Calculated properties

r2SCAN+rVV10 run on trimethyl(pyrrolidino)silane adsorbed on TiN(111), with a full layer of O in the places of the next N, and H on one O in three, undissociated, 1.08 molecules/nm² (remark: an idealized termination; at best metastable, as a reacted form is lower in r2SCAN+rVV10) finished: shortest nonbonded distance from adsorbate C to surface H = 2.21 Å, largest change in Si-C bond length on adsorption = 0.013 Å
r2SCAN+rVV10 run on Pt(MeCp)Me3 adsorbed on Si(100)-(2×1), with one OH and one H on each dimer, and every OH on the same side of the row, undissociated, 0.85 molecules/nm² finished: shortest nonbonded distance from adsorbate C to surface H = 2.31 Å, largest change in Pt-C bond length on adsorption = -0.026 Å
r2SCAN+rVV10 run on SiHMe3 adsorbed on α-cristobalite SiO2(101) with 4.9 Si-CH3 per nm², coverage 0.61 per nm², intact finished: shortest nonbonded distance from adsorbate C to surface H = 2.71 Å
r2SCAN+rVV10 run on CO2 on 4H-polytype SiC(0001) whose top Si atoms each carry one H, undissociated, 1.02 molecules/nm² finished: shortest nonbonded distance from adsorbate C to surface H = 2.86 Å, largest change in C-O bond length on adsorption = 0.001 Å
r2SCAN+rVV10 run on CH4 adsorbed on Si0.5Ge0.5(100), with OH on each dimer's Si and H on its Ge, on alternate sides of the row, coverage 0.82 per nm², intact (remark: one random arrangement of the alloy) finished: shortest nonbonded distance from adsorbate C to surface H = 2.26 Å, largest change in C-H bond length on adsorption = 0.004 Å
r2SCAN+rVV10 run on BEt3 adsorbed on hydroxylated α-Al2O3(0001), with 15.3 bridging OH per nm², undissociated, 0.73 molecules/nm² finished: shortest nonbonded distance from adsorbate C to surface H = 2.44 Å
r2SCAN+rVV10 run on CO adsorbed on amorphous Si3N4 with 4.3 NH2 and 4.3 NH per nm², coverage 0.86 per nm², intact (remark: one small patch, and a learned potential made the glass; the surface is metastable, as it has a lower form; at best metastable, as a reacted form is lower in r2SCAN+rVV10) finished: shortest nonbonded distance from adsorbate C to surface H = 2.45 Å, largest change in C-O bond length on adsorption = 0.003 Å